{"formula": "Rb2PtH6", "sg": "P63mc", "case": "Ba on Rb's site", "xc": "hybrid DFT (HSE06)", "acceptor transition level of the defect above the valence band maximum (HSE06) [eV]": 5.41}
{"formula": "NaMgH3", "sg": "R-3", "case": "Ca on Na's site", "xc": "hybrid DFT (HSE06)", "acceptor transition level of the defect above the valence band maximum (HSE06) [eV]": 4.91}
{"formula": "Hf6CCl12", "sg": "R-3", "case": "interstitial H", "xc": "the study of a defect in HSE06 (on r2SCAN+rVV10's structures)", "acceptor transition level of the defect above the valence band maximum (HSE06) [eV]": 0.37, "deepest defect level from the nearest band edge (HSE06) [eV]": 0.37}
{"formula": "rhombohedral sodium yttrium oxide", "sg": "R-3m, no. 166", "case": "F_O defect", "xc": "hybrid DFT (HSE06)", "acceptor transition level of the defect above the valence band maximum (HSE06) [eV]": 6.01}
{"formula": "cubic FeSr2H6", "sg": "Fm-3m, no. 225", "case": "La_Sr defect", "xc": "hybrid DFT (HSE06)", "acceptor transition level of the defect above the valence band maximum (HSE06) [eV]": 3.73}
{"formula": "γ-CuI", "sg": "F-43m", "case": "Te on I's site", "xc": "the study of a defect in HSE06 (on r2SCAN+rVV10's structures)", "acceptor transition level of the defect above the valence band maximum (HSE06) [eV]": 0.66, "deepest defect level from the nearest band edge (HSE06) [eV]": 0.66}